Relaxed structures from a DFT study of these cases:
- Al in place of one Ta atom 0.6 Å below the N-terminated ε-TaN(10-11) surface
- Al in place of one Ta atom 0.9 Å below the N-terminated ε-TaN(10-11) surface
- Al in place of one Ta atom 3.3 Å below the N-terminated ε-TaN(10-11) surface
- Al in place of one Ta atom 3.7 Å below the N-terminated ε-TaN(10-11) surface

They can include metastable forms, forms that only their symmetry keeps from distorting, and reference structures, such as a clean host or a free molecule. Many lattices were held, and may come from another functional. Learned potentials proposed many of the starting structures, and made any amorphous part.

A slab (1 Al, 45 N and 44 Ta atoms), relaxed in rev-vdW-DF2 with the first 33 atoms held:
90
Lattice="9.488 0 0 -3.4012 8.8574 0 0 0 25.2" pbc="T T F"
N 0.359 2.33 5.5
N 5.551 5.282 5.5
N 1.255 8.235 5.5
Ta 6.535 0.306 6.053
Ta 2.239 3.258 6.053
Ta -2.057 6.211 6.053
Ta 0.359 0.523 6.462
N 7.238 2.316 6.462
Ta 5.551 3.475 6.462
N 2.942 5.268 6.462
Ta 1.254 6.428 6.462
N -1.355 8.221 6.462
Ta 3.671 0.74 6.87
Ta -0.625 3.692 6.87
Ta 4.566 6.645 6.87
N 3.864 2.828 7.423
N -0.433 5.78 7.423
N 4.759 8.732 7.423
N 5.551 0.68 7.949
N 1.254 3.633 7.949
N 6.446 6.585 7.949
Ta 7.431 1.608 8.502
Ta 3.134 4.561 8.502
Ta -1.162 7.513 8.502
N 2.942 0.666 8.91
Ta 1.254 1.825 8.91
N -1.355 3.619 8.91
Ta 6.446 4.778 8.91
N 3.837 6.571 8.91
Ta 2.15 7.73 8.91
Ta 4.566 2.043 9.318
Ta 0.27 4.995 9.318
Ta 5.462 7.948 9.318
N -0.43 1.181 9.875
N 4.763 4.13 9.88
N 0.467 7.083 9.877
N 6.445 1.982 10.408
N 2.15 4.93 10.403
N -2.146 7.885 10.403
Ta 4.03 5.866 10.949
Ta -0.262 8.822 10.949
Ta 8.328 2.916 10.955
Ta 6.449 0.176 11.356
N 3.837 1.974 11.372
Ta 2.151 3.129 11.363
N -0.458 4.924 11.373
Ta -2.146 6.077 11.354
N 4.732 7.88 11.361
Ta 0.273 0.401 11.77
Ta 5.461 3.347 11.785
Ta 1.171 6.3 11.771
N 0.466 2.492 12.33
N 5.655 5.437 12.317
N 1.365 8.394 12.321
N 2.161 0.337 12.84
N 3.046 6.241 12.846
N 7.35 3.285 12.851
Ta 4.036 1.263 13.43
Ta -0.269 4.221 13.439
Ta 4.931 7.171 13.406
N 9.046 0.308 13.809
Ta 7.368 1.481 13.813
N 4.733 3.27 13.828
Ta 3.044 4.433 13.811
N 0.439 6.218 13.793
Ta -1.236 7.389 13.791
Ta 1.18 1.681 14.227
Ta 6.354 4.653 14.222
Ta 2.06 7.609 14.227
N 6.535 6.74 14.72
N 5.666 0.848 14.766
N 1.354 3.777 14.767
N 3.055 1.563 15.325
N 3.955 7.511 15.314
N -1.249 4.588 15.421
Ta 4.951 2.664 15.911
Ta 0.733 5.595 15.854
Ta 5.87 8.539 15.88
Ta 8.197 2.669 16.218
Ta 3.855 5.654 16.22
Ta -0.477 8.531 16.228
N 0.474 1.633 16.288
N 5.621 4.722 16.275
N 1.339 7.578 16.291
Al -2.292 6.007 16.389
Ta 6.382 0.142 16.56
Ta 2.098 3.066 16.559
N 6.532 2.057 17.111
N 2.222 4.968 17.138
N -2.11 7.765 17.092

A slab (1 Al, 45 N and 44 Ta atoms), relaxed in rev-vdW-DF2 with the first 33 atoms held:
90
Lattice="9.488 0 0 -3.4012 8.8574 0 0 0 25.2" pbc="T T F"
N 0.359 2.33 5.5
N 5.551 5.282 5.5
N 1.255 8.235 5.5
Ta 6.535 0.306 6.053
Ta 2.239 3.258 6.053
Ta -2.057 6.211 6.053
Ta 0.359 0.523 6.462
N 7.238 2.316 6.462
Ta 5.551 3.475 6.462
N 2.942 5.268 6.462
Ta 1.254 6.428 6.462
N -1.355 8.221 6.462
Ta 3.671 0.74 6.87
Ta -0.625 3.692 6.87
Ta 4.566 6.645 6.87
N 3.864 2.828 7.423
N -0.433 5.78 7.423
N 4.759 8.732 7.423
N 5.551 0.68 7.949
N 1.254 3.633 7.949
N 6.446 6.585 7.949
Ta 7.431 1.608 8.502
Ta 3.134 4.561 8.502
Ta -1.162 7.513 8.502
N 2.942 0.666 8.91
Ta 1.254 1.825 8.91
N -1.355 3.619 8.91
Ta 6.446 4.778 8.91
N 3.837 6.571 8.91
Ta 2.15 7.73 8.91
Ta 4.566 2.043 9.318
Ta 0.27 4.995 9.318
Ta 5.462 7.948 9.318
N -0.429 1.179 9.877
N 4.764 4.13 9.88
N 0.467 7.085 9.877
N 6.445 1.981 10.406
N 2.151 4.931 10.404
N -2.147 7.887 10.403
Ta -0.265 8.825 10.95
Ta 8.33 2.916 10.952
Ta 4.035 5.869 10.951
Ta 6.446 0.174 11.354
N 3.838 1.972 11.374
Ta 2.155 3.127 11.36
N -0.453 4.922 11.368
Ta -2.14 6.081 11.362
N 4.733 7.88 11.367
Ta 0.273 0.401 11.775
Ta 5.463 3.347 11.783
Ta 1.171 6.301 11.772
N 0.474 2.485 12.324
N 5.657 5.437 12.327
N 1.36 8.394 12.31
N 7.352 3.289 12.849
N 3.052 6.242 12.845
N 2.152 0.33 12.855
Ta 4.026 1.249 13.44
Ta -0.25 4.212 13.421
Ta 4.925 7.172 13.422
Ta -1.264 7.354 13.739
N 9.027 0.322 13.806
Ta 7.351 1.481 13.81
N 4.738 3.263 13.821
Ta 3.06 4.432 13.805
N 0.44 6.22 13.803
Ta 1.165 1.69 14.242
Ta 6.367 4.649 14.238
Ta 2.057 7.611 14.22
N 6.553 6.75 14.749
N 5.655 0.838 14.754
N 1.37 3.789 14.757
N -1.233 4.537 15.309
N 3.941 7.506 15.301
N 3.071 1.523 15.433
Ta 4.951 2.684 15.886
Ta 0.64 5.64 15.877
Ta 5.885 8.569 15.896
Al -0.433 8.501 16.118
Ta 8.128 2.685 16.226
Ta 3.872 5.651 16.22
N 0.406 1.72 16.286
N 5.636 4.66 16.275
N 1.302 7.678 16.334
Ta 6.369 0.104 16.539
Ta 2.083 3.1 16.542
Ta -2.163 6.118 16.546
N 6.45 1.995 17.141
N 2.2 5.006 17.108
N -1.999 7.997 17.086

A slab (1 Al, 45 N and 44 Ta atoms), relaxed in rev-vdW-DF2 with the first 33 atoms held:
90
Lattice="9.488 0 0 -3.4012 8.8574 0 0 0 25.2" pbc="T T F"
N 0.359 2.33 5.5
N 5.551 5.282 5.5
N 1.255 8.235 5.5
Ta 6.535 0.306 6.053
Ta 2.239 3.258 6.053
Ta -2.057 6.211 6.053
Ta 0.359 0.523 6.462
N 7.238 2.316 6.462
Ta 5.551 3.475 6.462
N 2.942 5.268 6.462
Ta 1.254 6.428 6.462
N -1.355 8.221 6.462
Ta 3.671 0.74 6.87
Ta -0.625 3.692 6.87
Ta 4.566 6.645 6.87
N 3.864 2.828 7.423
N -0.433 5.78 7.423
N 4.759 8.732 7.423
N 5.551 0.68 7.949
N 1.254 3.633 7.949
N 6.446 6.585 7.949
Ta 7.431 1.608 8.502
Ta 3.134 4.561 8.502
Ta -1.162 7.513 8.502
N 2.942 0.666 8.91
Ta 1.254 1.825 8.91
N -1.355 3.619 8.91
Ta 6.446 4.778 8.91
N 3.837 6.571 8.91
Ta 2.15 7.73 8.91
Ta 4.566 2.043 9.318
Ta 0.27 4.995 9.318
Ta 5.462 7.948 9.318
N -0.426 1.178 9.876
N 4.76 4.131 9.879
N 0.467 7.082 9.867
N 6.446 1.979 10.405
N 2.148 4.933 10.404
N -2.145 7.879 10.414
Ta 8.336 2.914 10.949
Ta 4.026 5.869 10.953
Ta -0.267 8.815 10.954
Ta -2.156 6.061 11.318
Ta 6.445 0.174 11.36
N 3.835 1.967 11.371
Ta 2.157 3.128 11.358
N -0.461 4.934 11.369
N 4.729 7.879 11.361
Ta 0.28 0.393 11.773
Ta 5.464 3.349 11.777
Ta 1.161 6.308 11.774
N 0.478 2.484 12.317
N 5.669 5.448 12.317
N 1.359 8.396 12.326
N 7.352 3.282 12.837
N 2.16 0.247 12.895
N 3.047 6.253 12.85
Ta 4.036 1.267 13.426
Ta -0.255 4.228 13.409
Ta 4.944 7.176 13.411
N 9.055 0.322 13.811
Ta 7.371 1.48 13.798
N 4.741 3.277 13.812
Ta 3.061 4.442 13.799
N 0.351 6.287 13.803
Al -1.154 7.484 13.932
Ta 1.18 1.705 14.22
Ta 6.372 4.653 14.208
Ta 2.067 7.619 14.226
N 1.368 3.812 14.748
N 6.68 6.766 14.678
N 5.677 0.858 14.758
N 3.052 1.614 15.307
N -1.242 4.584 15.283
N 3.967 7.521 15.292
Ta 4.965 2.667 15.884
Ta 0.672 5.627 15.875
Ta 5.875 8.581 15.887
Ta 8.195 2.742 16.214
Ta 3.895 5.679 16.221
N 0.445 1.711 16.283
N 5.645 4.664 16.269
N 1.345 7.616 16.279
Ta -0.369 8.671 16.312
Ta 6.408 0.158 16.548
Ta 2.095 3.106 16.546
Ta -2.225 6.066 16.519
N 6.548 2.06 17.106
N 2.233 5.009 17.098
N -2.054 7.953 17.104

A slab (1 Al, 45 N and 44 Ta atoms), relaxed in rev-vdW-DF2 with the first 33 atoms held:
90
Lattice="9.488 0 0 -3.4012 8.8574 0 0 0 25.2" pbc="T T F"
N 0.359 2.33 5.5
N 5.551 5.282 5.5
N 1.255 8.235 5.5
Ta 6.535 0.306 6.053
Ta 2.239 3.258 6.053
Ta -2.057 6.211 6.053
Ta 0.359 0.523 6.462
N 7.238 2.316 6.462
Ta 5.551 3.475 6.462
N 2.942 5.268 6.462
Ta 1.254 6.428 6.462
N -1.355 8.221 6.462
Ta 3.671 0.74 6.87
Ta -0.625 3.692 6.87
Ta 4.566 6.645 6.87
N 3.864 2.828 7.423
N -0.433 5.78 7.423
N 4.759 8.732 7.423
N 5.551 0.68 7.949
N 1.254 3.633 7.949
N 6.446 6.585 7.949
Ta 7.431 1.608 8.502
Ta 3.134 4.561 8.502
Ta -1.162 7.513 8.502
N 2.942 0.666 8.91
Ta 1.254 1.825 8.91
N -1.355 3.619 8.91
Ta 6.446 4.778 8.91
N 3.837 6.571 8.91
Ta 2.15 7.73 8.91
Ta 4.566 2.043 9.318
Ta 0.27 4.995 9.318
Ta 5.462 7.948 9.318
N -0.429 1.179 9.873
N 4.761 4.127 9.874
N 0.465 7.084 9.873
N 6.448 1.975 10.402
N 2.148 4.931 10.4
N -2.147 7.883 10.399
Ta 8.329 2.914 10.945
Ta 4.029 5.862 10.948
Ta -0.258 8.828 10.967
Ta 6.442 0.176 11.365
N 3.849 1.96 11.39
Ta 2.163 3.124 11.357
N -0.463 4.926 11.362
Ta -2.15 6.079 11.353
N 4.73 7.875 11.358
Ta 0.284 0.395 11.773
Ta 5.456 3.33 11.776
Ta 1.166 6.313 11.775
N 0.471 2.49 12.31
N 5.653 5.433 12.317
N 1.344 8.424 12.345
N 2.18 0.353 12.842
N 7.346 3.279 12.837
N 3.046 6.244 12.84
Al 4.025 1.278 13.418
Ta -0.263 4.217 13.406
Ta 4.925 7.174 13.404
N 9.044 0.311 13.803
Ta 7.357 1.467 13.789
N 4.729 3.218 13.784
Ta 3.067 4.421 13.781
N 0.432 6.222 13.808
Ta -1.246 7.391 13.799
Ta 1.184 1.689 14.204
Ta 6.346 4.631 14.211
Ta 2.049 7.614 14.206
N 5.628 0.838 14.705
N 1.368 3.789 14.734
N 6.548 6.734 14.74
N 3.062 1.597 15.233
N -1.252 4.537 15.294
N 3.934 7.506 15.285
Ta 4.947 2.64 15.85
Ta 0.649 5.597 15.88
Ta 5.855 8.548 15.875
Ta 8.175 2.68 16.207
Ta 3.883 5.648 16.206
Ta -0.429 8.616 16.195
N 0.45 1.68 16.268
N 5.627 4.628 16.272
N 1.322 7.598 16.259
Ta 6.36 0.14 16.516
Ta 2.096 3.078 16.513
Ta -2.219 6.04 16.536
N 6.511 2.032 17.094
N 2.229 4.98 17.093
N -2.075 7.931 17.109
